{"formula": "BaBi15Ti12O48", "sg": "P1", "xc": "HSE06", "sizes of the largest moments within atomic spheres (O) [μB]": 0.21, "sizes of the largest moments within atomic spheres (Bi) [μB]": 0.10}
{"formula": "S₃SeTa₂", "sg": "P6̄m2, no. 187", "xc": "HSE06", "sizes of the largest moments within atomic spheres (Ta) [μB]": 0.46}
{"formula": "Li5VO4F", "sg": "Cc", "xc": "HSE06", "sizes of the largest moments within atomic spheres (V) [μB]": 0.72}
{"formula": "I₅K₂U", "sg": "Pnma, no. 62", "xc": "HSE06", "sizes of the largest moments within atomic spheres (U) [μB]": 2.87}
{"formula": "SrCu2GaF8", "sg": "P-1", "xc": "HSE06", "sizes of the largest moments within atomic spheres (Cu) [μB]": 0.44}
{"formula": "Ag₂Cl₈NaTh", "sg": "P2/m, no. 10", "xc": "HSE06", "sizes of the largest moments within atomic spheres (Ag) [μB]": 0.21, "sizes of the largest moments within atomic spheres (Cl) [μB]": 0.17}
{"formula": "Fe₃MgO₁₂P₃", "sg": "P1, no. 1", "xc": "HSE06", "sizes of the largest moments within atomic spheres (Fe) [μB]": 3.85, "sizes of the largest moments within atomic spheres (O) [μB]": 0.14}
{"formula": "Cl₅GaMn", "sg": "C2/c, no. 15", "xc": "HSE06", "sizes of the largest moments within atomic spheres (Mn) [μB]": 4.43}